Simulation summary

Q: What does r2SCAN+rVV10 give for the (10-1) CaY2Se2S2 surface (space group P2/m) (top layer half a plane of YS2, then Se)?
A: The filled surface states above valence top is 0.68 eV and the tensile surface stress averaged over directions is 0.8 N/m.

Task: estimate the DFT (r2SCAN) result for the (10-3) surface of BaY2Si2O7F2 (space group P-1) (ending in half a plane of O over half a plane of O and F).
Answer: filled surface states above valence top 0.72 eV, empty surface states below conduction bottom 0.39 eV and tensile surface stress averaged over directions 1.9 N/m

Task: estimate the DFT (r2SCAN) result for the (110) scheelite zirconium germanate surface (top layer O, then O and ZrGe).
Answer: filled surface states above valence top 1.01 eV and tensile surface stress averaged over directions -0.4 N/m

Q: What does DFT (r2SCAN) give for the (100) NaBa4Sb3O12 surface (space group Im-3m) (top layer half a plane of Ba4O2, then O)?
A: The filled surface states above valence top is 0.39 eV and the tensile surface stress averaged over directions is 1.1 N/m.